Computed values

| Crystal | Symmetry | Theory | Calculated energy band gap [eV] |
|---|---|---|---|
| Mo2N3 | P-6m2 | r²SCAN+rVV10 | 0.00 |